Sb3AsS3 in R3m, on the lattice of Tl3AsS3 | PBEsol | mean nearest-neighbor separation: 2.349 Å | mean distance between the antimony site and the 3 closest atoms: 2.748 Å
Ni3Pt2Co3 in P-4m2, tetragonal | LDA | net magnetic moment μ: 0.93 μB/atom
Sn2ZnCdO6 in R3, rhombohedral | PBEsol (remark: without LO-TO splitting) | ω_max(Γ): 601 cm^-1
Zn3HgS3Se in Pm | PET-OMat-S+D3(BJ) (machine-learned potential) (remark: without LO-TO splitting) | ω_max(Γ): 315 cm^-1
face-centered cubic metallic silver | PBEsol | electronic density of states near the Fermi level (within about 0.2 eV): 0.263 states/eV per atom | mean Fermi velocity ⟨v_F⟩: 14.20 10⁵ m/s | polycrystalline shear modulus in the Voigt-Reuss-Hill approximation: 35.03 GPa | polycrystalline Young's modulus (Hill): 95.71 GPa | single-crystal elastic constant C11: 143.9 GPa | single-crystal elastic constant C12: 106.7 GPa [observed: shear modulus = 28 GPa (approximate), Young's modulus = 76 GPa (fcc, annealed), C11 = 124 GPa (fcc, 298 K), C12 = 93.4 GPa (single crystal, 293 K)]
YIn2ScN4 in P3m1, trigonal | PBEsol (remark: doubtful) | average ε_∞: 7.873 | mean long-wavelength refractive index: 2.806
Pt7IrSi8 in Pm, monoclinic, +1.5% biaxial strain in the (100) plane | PBE | cell volume per atom: 15.5 Å^3/atom
FeNiSb in F-43m, cubic | r2SCAN (remark: not the ground state) | lowest ω_opt(Γ) (< 0 if imaginary): 179.1 cm^-1
NbTi2N3 in Cmcm, orthorhombic | MACE-MPA-0 (machine-learned potential) | E_f: -1.51 eV per atom
SnCdCu2O4 in P-3m1, trigonal, +0.5% biaxial strain in the (10-10) plane | PBEsol | lattice parameter c: 11.55 Å | calculated density: 6.032 g/cm^3 | mean nearest-neighbor separation: 1.902 Å | d_min(Cd–first shell): 2.268 Å | maximum distance from Cd to its first-shell neighbors: 2.277 Å | strain along the (10-10) plane normal: -0.608 %
ScSbSeTe2 in Imm2 | PET-MAD-S 1.6 (machine-learned potential) | E_f: -0.60 eV per atom
MgCs2H2F2 in I4/mmm, tetragonal, +1.5% uniaxial strain along [001] | LDA | strain energy: 0.510 meV/atom | uniaxial stress σ (positive in tension): 0.578 GPa
ScYN2 in R-3m, rhombohedral | PBEsol | energy relative to the Cm ordering: -7.972 meV/atom
TiBiFe2O6 in R3, +1.5% biaxial strain in the (0001) plane | SevenNet-l3i5 (machine-learned potential) | strain energy: 4.233 meV/atom | mean in-plane normal stress in the tension-positive convention: 3.720 GPa
SbFeO3 in R3m, rhombohedral, -0.75% uniaxial strain along [0001] | PBE | cell volume per atom: 13.4 Å^3/atom
AlGa2P2As in P3m1, trigonal, +1% uniaxial strain along [1-100] | PBEsol | strain energy: 0.778 meV/atom | uniaxial stress σ (positive in tension): 1.256 GPa
Cs2Co2As2O7 in Cm | r2SCAN | net magnetic moment μ: 0.00 μB/atom
Na2H2OS in Pm, monoclinic, +0.8% uniaxial strain along [001] | PET-OMAD-S (machine-learned potential) | cell volume per atom: 14.1 Å^3/atom
Zn2MgO3 in Cm, monoclinic, Cm order with 39% unlike pairs | r2SCAN (remark: doubtful: it includes the strain energy of another functional's geometry) | E_f: -2.08 eV per atom
WMoN2 in P3m1, +0.5% uniaxial strain along [11-20] | RPBE | electronic density of states near the Fermi level (within about 0.2 eV): 0.673 states/eV per atom
SnSi2Ge3 in I-4m2 | PBEsol | calculated density: 4.610 g/cm^3 | mean nearest-neighbor separation: 2.456 Å
alpha-ferrous sulphate in Cmcm, orthorhombic, +2.4% uniaxial strain along [100] | LDA+U | net magnetic moment μ: 0.67 μB/atom
Ta4Al3C6 in P63/mmc | PBEsol | cell volume per atom: 11.0 Å^3/atom
Mo2HfN3 in P-6m2, hexagonal | PBEsol | calculated density: 10.99 g/cm^3 | mean nearest-neighbor separation: 2.190 Å | a-axis lattice constant: 2.905 Å | lattice parameter c: 17.06 Å | mean distance between the hafnium site and the 6 closest atoms: 2.238 Å
ordered NbSe1.5Te0.5 in P-3m1, trigonal, P-3m1 order with 5% unlike pairs | PBE+D3(BJ) | calculated E_g: 0.00 eV
As3Ga3N4Sb2 in P3m1, trigonal, at 2 GPa | rVV10 | electronic density of states near the Fermi level (within about 0.4 eV): 0.359 states/eV per atom
cadmium pyroborate in P-1, triclinic | PBEsol (remark: doubtful) | hole effective mass (harmonic mean over directions): 3.508 m_0
LiBiNF in R3m | PET-MAD-S 1.6+D3(BJ) (machine-learned potential) | single-crystal elastic constant C11: 102.9 GPa | single-crystal elastic constant C12: 100.2 GPa | single-crystal elastic constant C13: 25.03 GPa | single-crystal elastic constant C33: 50.95 GPa | single-crystal elastic constant C44: 2.57 GPa
Zn3HgS3Te in Cm, monoclinic, -0.75% uniaxial strain along [001] | r2SCAN | strain energy: 0.235 meV/atom | uniaxial stress σ (positive in tension): -0.438 GPa
BaSrZr2O6 in P4/mmm, +0.75% biaxial strain in the (001) plane | PBE | strain energy: 1.532 meV/atom | mean in-plane normal stress in the tension-positive convention: 2.441 GPa
Cs2SiP2 in Ibam, orthorhombic, -1% uniaxial strain along [010] | PBEsol | maximum distance from Si to its first-shell neighbors: 2.279 Å | mean strain normal to the load axis: 0.218 %
ZnSn4S5 in I4/mmm, tetragonal | BLYP | calculated E_g (direct): 1.135 eV